[r²SCAN with semicore states] low-density non-crystalline InGaZnO4 (mass density 5.53 g/cm³), In atom (bonded to 5 O at 2.10 to 2.24 Å), non-defective cell, melt-quench realization 5 (remark: such values missed their lab check, which had only other elements; a learned potential made the glass): quadrupole coupling C_Q of ¹¹⁵In = -169 MHz